{"formula": "Ga-doped layered hexagonal Al0.75Sc0.25N (16.7% of cation sites, layers held flat)", "case": "stress-free, one quasi-random Al28Sc12Ga8N48 cell", "xc": "r2SCAN+rVV10", "effective coordination number of Al": 4.5, "mean bond length around Al [Å]": 1.968, "effective coordination number of Ga": 4.4, "mean bond length around Ga [Å]": 2.001, "effective coordination number of Sc": 4.9, "mean bond length around Sc [Å]": 2.108}
{"formula": "wurtzite AlN with B on 12.5% of the cation sites", "case": "stress-free, one quasi-random Al42B6N48 cell", "xc": "r2SCAN+rVV10", "effective coordination number of Al": 4.0, "mean bond length around Al [Å]": 1.879, "effective coordination number of B": 3.9, "mean bond length around B [Å]": 1.657, "effective coordination number of N": 3.7, "mean bond length around N [Å]": 1.833}
{"formula": "zinc blende AlN with Mg on 4.17% of the cation sites and Zr on 4.17% of the cation sites", "case": "stress-free, one quasi-random Al44Mg2Zr2N48 cell", "xc": "r2SCAN+rVV10", "effective coordination number of Al": 4.0, "mean bond length around Al [Å]": 1.895, "effective coordination number of Zr": 4.0, "mean bond length around Zr [Å]": 2.046, "effective coordination number of Mg": 3.9, "mean bond length around Mg [Å]": 2.035}
{"formula": "aluminum-doped tetragonal HfO2 (space group P42/nmc) with Al on 6.25% of its cation sites and compensating vacancies on 1.56% of its O sites", "case": "clamped to the polar phase's (111) plane at +2% biaxial strain, in its own lowest orientation, one quasi-random Hf30Al2O63 cell", "xc": "r2SCAN+rVV10", "remark": "the tetragonal cell is distorted, and is tetragonal only on average", "effective coordination number of Al": 4.4, "mean bond length around Al [Å]": 1.833, "effective coordination number of Hf": 6.3, "mean bond length around Hf [Å]": 2.126, "effective coordination number of O": 3.1, "mean bond length around O [Å]": 2.102}
{"formula": "layered hexagonal (held flat) AlN with Y on 25% of the cation sites, with the dopants filling whole columns along c", "case": "stress-free, Al36Y12N48 cell", "xc": "r2SCAN+rVV10", "effective coordination number of Al": 3.8, "mean bond length around Al [Å]": 1.951, "effective coordination number of Y": 4.9, "mean bond length around Y [Å]": 2.228, "effective coordination number of N": 3.8, "mean bond length around N [Å]": 1.999}
{"formula": "polar Pca2₁ phase of Hf0.5Zr0.5O2 with 6.25 cat.% Al and compensating vacancies on 1.56% of O sites", "case": "clamped to the polar phase's (001) plane at 0% biaxial strain, in its own lowest orientation, one quasi-random Hf15Zr15Al2O63 cell", "xc": "r2SCAN+rVV10", "effective coordination number of Al": 5.0, "mean bond length around Al [Å]": 1.901, "effective coordination number of Hf": 6.6, "mean bond length around Hf [Å]": 2.126, "effective coordination number of Zr": 6.5, "mean bond length around Zr [Å]": 2.135}
{"formula": "wz-AlN with a cation-site Ga concentration of 16.7%", "case": "stress-free, one quasi-random Al40Ga8N48 cell", "xc": "r2SCAN+rVV10", "effective coordination number of Al": 4.0, "mean bond length around Al [Å]": 1.890, "effective coordination number of Ga": 4.0, "mean bond length around Ga [Å]": 1.942, "effective coordination number of N": 4.0, "mean bond length around N [Å]": 1.897}
{"formula": "gadolinium-doped zinc blende AlN, 8.33 at.% on the cation sublattice", "case": "stress-free, one quasi-random Al44Gd4N48 cell", "xc": "r2SCAN+rVV10", "effective coordination number of Al": 4.0, "mean bond length around Al [Å]": 1.901, "effective coordination number of Gd": 4.0, "mean bond length around Gd [Å]": 2.215, "effective coordination number of N": 3.8, "mean bond length around N [Å]": 1.908}
{"formula": "La-doped layered hexagonal AlN (8.33% of cation sites, layers held flat)", "case": "clamped to the wurtzite phase's (0001) plane at +2% biaxial strain, one quasi-random Al44La4N48 cell", "xc": "r2SCAN+rVV10", "effective coordination number of Al": 3.7, "mean bond length around Al [Å]": 1.872, "effective coordination number of La": 4.4, "mean bond length around La [Å]": 2.288, "effective coordination number of N": 3.5, "mean bond length around N [Å]": 1.871}
{"formula": "La-doped layered hexagonal Al0.67Sc0.33N (8.33% of cation sites, layers held flat)", "case": "clamped to the wurtzite phase's (0001) plane at -1% biaxial strain, one quasi-random Al28Sc16La4N48 cell", "xc": "r2SCAN+rVV10", "effective coordination number of Al": 3.4, "mean bond length around Al [Å]": 1.850, "effective coordination number of Sc": 4.0, "mean bond length around Sc [Å]": 2.046, "effective coordination number of La": 4.3, "mean bond length around La [Å]": 2.290}
{"formula": "wz-Al0.75Sc0.25N with a cation-site Y concentration of 4.17%", "case": "stress-free, one quasi-random Al34Sc12Y2N48 cell", "xc": "r2SCAN+rVV10", "effective coordination number of Al": 4.0, "mean bond length around Al [Å]": 1.905, "effective coordination number of Sc": 4.0, "mean bond length around Sc [Å]": 2.080, "effective coordination number of Y": 4.0, "mean bond length around Y [Å]": 2.201}
{"formula": "wz-Al0.83Sc0.17N with a cation-site Y concentration of 2.08%", "case": "stress-free, one quasi-random Al39Sc8YN48 cell", "xc": "r2SCAN+rVV10", "effective coordination number of Al": 4.0, "mean bond length around Al [Å]": 1.901, "effective coordination number of Y": 4.0, "mean bond length around Y [Å]": 2.169, "effective coordination number of Sc": 4.0, "mean bond length around Sc [Å]": 2.063}
{"formula": "Er-doped layered hexagonal AlN (4.17% of cation sites, layers held flat)", "case": "stress-free, one quasi-random Al46Er2N48 cell", "xc": "r2SCAN+rVV10", "effective coordination number of Al": 4.6, "mean bond length around Al [Å]": 1.950, "effective coordination number of Er": 4.9, "mean bond length around Er [Å]": 2.173, "effective coordination number of N": 4.6, "mean bond length around N [Å]": 1.955}
{"formula": "rutile TiO2 with 1 Al for Ti and 1 P for Ti in 16 formula units", "case": "lowest arrangement found, stress-free, space group P1", "xc": "r2SCAN+rVV10", "remark": "not checked against measurements; the rutile cell can't hold a distortion that may lower it", "effective coordination number of Al": 6, "largest Al displacement magnitude u_max from ideal positions [Å]": 0.04, "mean bond distance around P [Å]": 1.554, "min. P bond length [Å]": 1.549, "effective coordination number of P": 4, "largest P displacement magnitude u_max from ideal positions [Å]": 0.66}
{"formula": "Zn-Zr co-doped wurtzite AlN with 8.33% Zn and 8.33% Zr on the cation sites", "case": "(0001) film at -1% biaxial strain, one quasi-random Al40Zn4Zr4N48 cell", "xc": "r2SCAN+rVV10", "effective coordination number of Al": 4.0, "mean bond length around Al [Å]": 1.886, "effective coordination number of Zn": 3.9, "mean bond length around Zn [Å]": 2.025, "effective coordination number of Zr": 4.0, "mean bond length around Zr [Å]": 2.047}
{"formula": "polar orthorhombic (Pca21) HfO2 with Al on 12.5% of the cation sites and compensating vacancies on 3.12% of the O sites, with the dopants filling adjacent cation planes in turn, normal to the polar phase's b axis", "case": "stress-free, Hf28Al4O62 cell", "xc": "r2SCAN+rVV10", "effective coordination number of Al": 4.8, "mean bond length around Al [Å]": 1.865, "effective coordination number of Hf": 6.6, "mean bond length around Hf [Å]": 2.121, "effective coordination number of O": 3.2, "mean bond length around O [Å]": 2.079}
{"formula": "layered-hexagonal Al0.67Sc0.33N (constrained flat) with O at a 12.5% anion-site fraction and cation vacancies at a 4.17% cation-site fraction for charge balance", "case": "stress-free, one quasi-random Al30Sc16N42O6 cell", "xc": "r2SCAN+rVV10", "effective coordination number of Al": 4.5, "mean bond length around Al [Å]": 1.966, "effective coordination number of Sc": 4.8, "mean bond length around Sc [Å]": 2.095, "effective coordination number of N": 4.5, "mean bond length around N [Å]": 2.005}
{"formula": "h-BN-like bulk AlN (layers kept flat) with 8.33 cat.% B filling consecutive basal planes one at a time", "case": "stress-free, Al44B4N48 cell", "xc": "r2SCAN+rVV10", "effective coordination number of Al": 4.4, "mean bond length around Al [Å]": 1.923, "effective coordination number of B": 3.1, "mean bond length around B [Å]": 1.580, "effective coordination number of N": 3.9, "mean bond length around N [Å]": 1.864}
{"formula": "B-doped AlN in the planar-constrained layered hexagonal phase (25% overall cation substitution, dopants only in every other (0001) plane)", "case": "stress-free, Al36B12N48 cell", "xc": "r2SCAN+rVV10", "effective coordination number of Al": 4.5, "mean bond length around Al [Å]": 1.929, "effective coordination number of B": 3.0, "mean bond length around B [Å]": 1.510, "effective coordination number of N": 3.1, "mean bond length around N [Å]": 1.726}
{"formula": "layered hexagonal (held flat) AlN with Ca on 8.33% of the cation sites and Si on 8.33% of the cation sites", "case": "clamped to the wurtzite phase's (0001) plane at +2% biaxial strain, one quasi-random Al40Ca4Si4N48 cell", "xc": "r2SCAN+rVV10", "effective coordination number of Al": 3.8, "mean bond length around Al [Å]": 1.873, "effective coordination number of Ca": 4.6, "mean bond length around Ca [Å]": 2.151, "effective coordination number of Si": 4.1, "mean bond length around Si [Å]": 1.805}
{"formula": "perovskite-phase LaAlO3", "case": "(001) film at +1% biaxial strain, space group Imma", "xc": "r2SCAN+rVV10", "remark": "not checked against measurements", "effective coordination number of Al": 6, "largest Al displacement magnitude u_max from ideal positions [Å]": 0.00, "largest O displacement magnitude u_max from ideal positions [Å]": 0.20}
{"formula": "zinc blende Al0.83Sc0.17N with O on 12.5% of the anion sites and compensating vacancies on 4.17% of the cation sites", "case": "stress-free, one quasi-random Al38Sc8N42O6 cell", "xc": "r2SCAN+rVV10", "effective coordination number of Al": 4.0, "mean bond length around Al [Å]": 1.888, "effective coordination number of Sc": 4.1, "mean bond length around Sc [Å]": 2.069, "effective coordination number of N": 3.8, "mean bond length around N [Å]": 1.912}
{"formula": "rock salt Al0.67Sc0.33N with Y on 16.7% of the cation sites", "case": "stress-free, one quasi-random Al24Sc16Y8N48 cell", "xc": "r2SCAN+rVV10", "effective coordination number of Al": 5.4, "mean bond length around Al [Å]": 2.088, "effective coordination number of Sc": 5.8, "mean bond length around Sc [Å]": 2.205, "effective coordination number of Y": 5.8, "mean bond length around Y [Å]": 2.300}
{"formula": "wurtzite Al0.75Sc0.25N with Y on 8.33% of the cation sites", "case": "(0001) film at -3% biaxial strain, one quasi-random Al32Sc12Y4N48 cell", "xc": "r2SCAN+rVV10", "effective coordination number of Al": 4.0, "mean bond length around Al [Å]": 1.888, "effective coordination number of Y": 4.0, "mean bond length around Y [Å]": 2.178, "effective coordination number of Sc": 3.9, "mean bond length around Sc [Å]": 2.060}
{"formula": "tetragonal (P42/nmc) HfO2 with Al on 6.25% of the cation sites, Si on 3.12% of the cation sites and compensating vacancies on 1.56% of the O sites", "case": "stress-free, one quasi-random Hf29Al2SiO63 cell", "xc": "r2SCAN+rVV10", "remark": "the tetragonal cell is distorted, and is tetragonal only on average", "effective coordination number of Al": 4.8, "mean bond length around Al [Å]": 1.865, "effective coordination number of Hf": 6.5, "mean bond length around Hf [Å]": 2.124, "effective coordination number of Si": 4.0, "mean bond length around Si [Å]": 1.638}
{"formula": "Gd-doped layered hexagonal AlN (8.33% of cation sites, layers held flat)", "case": "clamped to the wurtzite phase's (0001) plane at -1% biaxial strain, one quasi-random Al44Gd4N48 cell", "xc": "r2SCAN+rVV10", "effective coordination number of Al": 3.3, "mean bond length around Al [Å]": 1.805, "effective coordination number of Gd": 4.2, "mean bond length around Gd [Å]": 2.156, "effective coordination number of N": 3.1, "mean bond length around N [Å]": 1.808}
{"formula": "wurtzite Al0.75Sc0.25N with Ga on 33.3% of the cation sites", "case": "stress-free, one quasi-random Al20Ga16Sc12N48 cell", "xc": "r2SCAN+rVV10", "effective coordination number of Al": 4.0, "mean bond length around Al [Å]": 1.901, "effective coordination number of Ga": 4.0, "mean bond length around Ga [Å]": 1.956, "effective coordination number of Sc": 4.0, "mean bond length around Sc [Å]": 2.074}
{"formula": "zinc blende AlN with Ca on 8.33% of the cation sites and Hf on 8.33% of the cation sites", "case": "stress-free, one quasi-random Al40Ca4Hf4N48 cell", "xc": "r2SCAN+rVV10", "effective coordination number of Al": 4.0, "mean bond length around Al [Å]": 1.903, "effective coordination number of Hf": 4.0, "mean bond length around Hf [Å]": 2.038, "effective coordination number of Ca": 4.0, "mean bond length around Ca [Å]": 2.257}
{"formula": "wurtzite Al0.67Sc0.33N with Ge on 12.5% of the cation sites and compensating vacancies on 4.17% of the cation sites", "case": "stress-free, one quasi-random Al24Sc16Ge6N48 cell", "xc": "r2SCAN+rVV10", "effective coordination number of Al": 3.9, "mean bond length around Al [Å]": 1.903, "effective coordination number of Sc": 4.0, "mean bond length around Sc [Å]": 2.079, "effective coordination number of Ge": 3.9, "mean bond length around Ge [Å]": 1.876}
{"formula": "rock salt AlN with Lu on 4.17% of the cation sites", "case": "stress-free, one quasi-random Al46Lu2N48 cell", "xc": "r2SCAN+rVV10", "effective coordination number of Al": 5.9, "mean bond length around Al [Å]": 2.029, "effective coordination number of Lu": 6.0, "mean bond length around Lu [Å]": 2.172, "effective coordination number of N": 5.9, "mean bond length around N [Å]": 2.033}
{"formula": "HfO2:Al,Ge (P21/c monoclinic), Al on 12.5% and Ge on 6.25% of cation sites, compensating vacancies on 3.12% of O sites", "case": "stress-free, one quasi-random Hf26Al4Ge2O62 cell", "xc": "r2SCAN+rVV10", "effective coordination number of Al": 4.9, "mean bond length around Al [Å]": 1.883, "effective coordination number of Hf": 6.4, "mean bond length around Hf [Å]": 2.109, "effective coordination number of Ge": 5.1, "mean bond length around Ge [Å]": 1.870}
{"formula": "zinc blende AlN with Zn on 25% of the cation sites and V on 12.5% of the cation sites", "case": "stress-free, one quasi-random Al30Zn12V6N48 cell", "xc": "r2SCAN+rVV10", "effective coordination number of Al": 3.9, "mean bond length around Al [Å]": 1.884, "effective coordination number of V": 3.8, "mean bond length around V [Å]": 1.815, "effective coordination number of Zn": 3.8, "mean bond length around Zn [Å]": 2.011}